DFT results

surface reaction SiHC(CH3)(NCH3)2_ads → SiC(CH3)(NCH3)2_ads + H_ads on single-crystal Ni(111); RPBE//rev-vdW-DF2 (remark: the saddle is mainly another motion than the bond's breaking; further bonds break past the saddle); ETS − EIS, with the adsorbed reactant as initial state: 0.11 eV
diamond cubic Si in Fd-3m, As on Si's site next to interstitial Ni, net spin 0 μB at charge +1 and 1 μB at charge 0; HSE (remark: the pair isn't bound at some charges; depends on the cell's size); mass-weighted atomic displacement between the relaxed +1 and 0 charge states: 0.48 amu^½ Å; largest atomic displacement between the +1 and 0 charge states: 0.05 angstrom
gallium zinc oxide (amorphous, 2 Ga per 1 Zn), Ga atom (neighbours O at 1.86, 1.87 and 1.87 Å; nearest metal Ga at 2.75 Å; 1.97 Å from the defect) with the most spin in its sphere at an O vacancy holding one H (charge 0; as H on metal; the missing O was bonded to 3 Ga; nearest metals Ga at 1.7 Å, Ga at 2.0 Å, Ga at 2.0 Å, Zn at 3.5 Å and Ga at 3.5 Å); HSE06 on r2SCAN geometries (remark: a learned potential made the glass; this form is never the stable one in HSE06); Ns↑ − Ns↓ in the atom's PAW sphere: 0.113 electrons; p-orbital spin population in the atom's PAW sphere: 0.099 electrons; d-projected spin population within the atomic PAW sphere: 0.008 electrons
beta-Si3N4, Si_N-Hf_Si associate, charge state +3, at the N site coordinated by 3 Si at 1.73–1.74 Å; r²SCAN (remark: the vacancy's electrons may be shared out unevenly); N Bader charge (mean of 3 atoms, 3.4 Å from defect centre): -2.30 e; q_Bader(N) for one atom 4.5 Å from the defect center: -2.34 e
(10-16) symmetric tilt boundary about the [1-210] axis in hexagonal close-packed Ti; RPBE (remark: not checked against measurements); separation energy: 3.01 J m⁻²
2L InS with GaSe-type layers in antiparallel orientation and AbbA CbbC registry, stacking listed bottom to top, anions in uppercase; DFT-LDA (remark: not checked against measurements); VBM relative to the vacuum level above: -6.207 eV; vacuum-aligned CBM (top-side vacuum reference): -4.838 eV
the reaction Ru(cymene)(tmm)* → Ru(cymene)* + tmm* on Ru(0001) precovered with 5.0 H per nm², 1.59 nm² cell, cymene: p-cymene, tmm: trimethylenemethane; harmonic transition-state theory on RPBE//rev-vdW-DF2 (remark: the search may have missed a lower arrangement of the layer; DFT didn't follow the whole path; may be too fast, as any rise to the separated fragments isn't counted; the reactant is unbound in this method, so this means little); base-10 logarithm of the forward reaction rate constant in s⁻¹ at 200 °C: 10.0; base-10 logarithm of the forward reaction rate constant in s⁻¹ at 300 °C: 10.6; base-10 logarithm of the forward reaction rate constant in s⁻¹ at 400 °C: 10.9
shorted MIM capacitor with a wurtzite GaN(0001) layer and SrVO3(001) electrodes (SrO termination), 8 cation planes thick, cubic perovskite SrVO3 strained to fit the film, abrupt single-domain model, planes counted from the interface that the polarization points away from; r2SCAN+rVV10 (remark: not checked against measurements; an electrode reconstructed); avg. cation Bader charge, cation plane no. 1: 1.56 e; avg. cation Bader charge, cation plane no. 2: 1.62 e; avg. cation Bader charge, cation plane no. 3: 1.62 e; avg. cation Bader charge, cation plane no. 4: 1.62 e; avg. cation Bader charge, cation plane no. 5: 1.62 e; avg. cation Bader charge, cation plane no. 6: 1.62 e